First-principles data

Compound & Symmetry & System & Theory & Remark & Result \\
\hline
Cs2PtCl2Br2 & Pmm2 & Se substituting for Br, 1 in 8 & HSE03 & - & calculated energy gap between occupied and unoccupied states 1.108 eV; net spin magnetization integrated over the cell 1 μB; largest atomic spin magnetic moment 0.410 μB \\
MgAuF5 & P-1 & Fe substituting for Mg, 1 in 4 & PBEsol+U & - & calculated energy gap between occupied and unoccupied states 0.088 eV \\
Ga4BAs4Sb & R3m & - & r²SCAN+D3(BJ) & - & calculated energy gap between occupied and unoccupied states 0.000 eV \\
ordered In$_{0.625}$Ga$_{0.375}$N & Pm, monoclinic & carbon-for-nitrogen substitution (site 7 of 8), 1 of 16 replaced & DFT-PBEsol & - & calculated energy gap between occupied and unoccupied states 0.000 eV \\
intermetallic CsIn$_{3}$ & I-4m2, tetragonal & germanium-for-indium substitution (5-fold site), 11.1% Ge doping & vdW-DF-cx & - & calculated energy gap between occupied and unoccupied states 0.000 eV \\
Cu3N & Pm-3m & P substituting for Cu, 1 in 24 & DFT-HSE06 & doubtful: a missing or small moment may come from starting with too little spin, or none & calculated energy gap between occupied and unoccupied states 0.000 eV \\
FeC$_{6}$N$_{6}$H$_{8}$O$_{2}$ & C2/m, monoclinic & silicon-for-nitrogen substitution (next to 2 C), 1 of 12 replaced & HISS & - & calculated energy gap between occupied and unoccupied states 2.116 eV; net spin magnetization integrated over the cell 7 μB; largest atomic spin magnetic moment 3.633 μB \\
Mg$_{6}$CdZnS$_{8}$ (magnesium cadmium zinc sulfide) & P4/mmm, tetragonal & arsenic-for-sulfur substitution (next to 6 Mg), 1 of 16 replaced & DFT-r2SCAN & - & calculated energy gap between occupied and unoccupied states 0.000 eV \\
AuAgTe4 & P2/c & neutral Ag vacancy, 24-atom cell & PBEsol+D3(BJ) & - & calculated energy gap between occupied and unoccupied states 0.000 eV \\
InGa2PSb2 & P3m1 & Zn substituting for Ga (site 1 of 4), 1 in 12 & BEEF-vdW & - & calculated energy gap between occupied and unoccupied states 0.000 eV \\
Sr$_{2}$CuP$_{2}$O$_{8}$ & C2/m, monoclinic & - & HSEsol & not the ground state & calculated energy gap between occupied and unoccupied states 3.521 eV; largest atomic spin magnetic moment 0.761 μB \\
PtAgO$_{2}$ (platinum silver oxide) & C2/m, monoclinic & iridium-for-platinum substitution, 1 of 6 replaced & r²SCAN+D3(BJ)-ATM & - & calculated energy gap between occupied and unoccupied states 0.000 eV \\